DFT-r2SCAN gives Rh (P63/mmc) an energy of formation of 0.02 eV per atom.
DFT-r2SCAN predicts that Y$_{4}$IrPd$_{3}$ (Pmm2, No. 25) has an energy of formation of -0.91 eV per atom.
DFT-r2SCAN predicts that Sc$_{12}$Co$_{6}$Pt (Im$\bar{3}$, No. 204) has an energy of formation of -0.26 eV per atom.
r2SCAN+U gives SrMg$_{14}$VO$_{16}$ (Pmmm, No. 47) an energy of formation of -2.88 eV per atom.
DFT-r2SCAN predicts that La$_{2}$RuIrIn$_{4}$ (Amm2, No. 38) has an energy of formation of -0.61 eV per atom.
DFT-r2SCAN gives RaGa2GeS6 (P1) an energy of formation of -1.11 eV per atom.
r2SCAN+U gives Li2CuW2O8 (P-1) an energy of formation of -2.09 eV per atom.
r2SCAN+rVV10 gives Rb2ZnU2S6 (C2/m) an energy of formation of -1.51 eV per atom.
DFT-r2SCAN gives NbVWMo (F-43m) an energy of formation of -0.07 eV per atom.
DFT-r2SCAN gives Cs (cesium) (Cmcm, No. 63) an energy of formation of 0.00 eV per atom.
r2SCAN+rVV10 gives Rb$_{4}$Ag$_{2}$BiSb (Amm2, No. 38) an energy of formation of -0.43 eV per atom.
DFT-r2SCAN predicts that In$_{4}$SnBi (Pmma, No. 51) has an energy of formation of 0.01 eV per atom.
DFT-r2SCAN gives Ca$_{2}$Ru$_{2}$SnSi (P4mm, No. 99) an energy of formation of -0.57 eV per atom.
DFT-r2SCAN predicts that Ba$_{4}$Rh$_{3}$Cu (Pmm2, No. 25) has an energy of formation of -0.18 eV per atom.
r2SCAN+rVV10 predicts that Fr$_{3}$GaO$_{3}$ (C2/m, No. 12) has an energy of formation of -1.69 eV per atom.
DFT-r2SCAN gives TaCr3Ga2C2 (P3m1) an energy of formation of -0.21 eV per atom.
DFT-r2SCAN predicts that LiAgRhCl$_{6}$ (P$\bar{3}$1c, No. 163) has an energy of formation of -0.99 eV per atom.
r2SCAN+U predicts that Rb2PbPuBr8 (P2/m) has an energy of formation of -1.57 eV per atom.
DFT-r2SCAN predicts that Cu$_{6}$AuGe (P$\bar{6}$m2, No. 187) has an energy of formation of -0.01 eV per atom.
DFT-r2SCAN gives Ni2Cu2Zn7 (Imm2) an energy of formation of -0.12 eV per atom.
r2SCAN+rVV10 gives NaLiPaCl$_{6}$ (P$\bar{3}$1c, No. 163) an energy of formation of -2.23 eV per atom.
r2SCAN+rVV10 gives C$_{3}$H$_{6}$N$_{2}$O$_{2}$S (P2$_{1}$/c, No. 14) an energy of formation of -0.48 eV per atom.
DFT-r2SCAN gives Nb$_{4}$VMo (P$\bar{3}$m1, No. 164) an energy of formation of 0.00 eV per atom.
DFT-r2SCAN predicts that TiCo$_{2}$Sn$_{2}$ (Pmmn, No. 59) has an energy of formation of -0.21 eV per atom.
DFT-r2SCAN gives Ca$_{2}$Cu$_{2}$Zn (C2/c, No. 15) an energy of formation of -0.17 eV per atom.
DFT-r2SCAN predicts that La$_{2}$RhCu$_{3}$ (Pmm2, No. 25) has an energy of formation of -0.34 eV per atom.
DFT-r2SCAN gives Pd$_{6}$InGa (P4/mmm, No. 123) an energy of formation of -0.46 eV per atom.
r2SCAN+rVV10 predicts that Y$_{3}$SnTe$_{2}$ (C2/c, No. 15) has an energy of formation of -1.43 eV per atom.
DFT-r2SCAN gives Ta11Nb4B20 (Immm) an energy of formation of -0.84 eV per atom.
r2SCAN+U predicts that Sr$_{2}$CrSbO$_{6}$ (I4/m, No. 87) has an energy of formation of -2.62 eV per atom.
DFT-r2SCAN gives K$_{2}$Tl$_{3}$OsO$_{6}$ (C2/m, No. 12) an energy of formation of -1.19 eV per atom.
DFT-r2SCAN predicts that BaPtZnSn$_{2}$ (P4/nmm, No. 129) has an energy of formation of -0.70 eV per atom.